| Crystal | Symmetry | System | Method | Result |
|---|---|---|---|---|
| monoclinic Ti<sub>2</sub>GaAl<sub>4</sub>Ge | C2/m, no. 12 | - | r2SCAN | density 4.62 g/cm³; energy above competing phases -1 meV/atom; cohesive energy 4.24 eV/atom; states at Fermi level 0.27 per eV per atom |
| tetragonal OsPt<sub>3</sub>Si<sub>2</sub> | P-4m2, no. 115 | (111) slab | r2SCAN | surface energy 2.07 J/m2 |
| Co2Ni5Ga4Sb4 | R-3m | - | r2SCAN+rVV10 | energy of formation -0.26 eV/atom |
| tetragonal MgAl<sub>6</sub>SiAs<sub>8</sub> | P-42<sub>1</sub>m, no. 113 | - | derived from HSE06, and from the study of doping limits (r2SCAN, against HSE06's band edges) | span between the two doping limits 0.56 eV |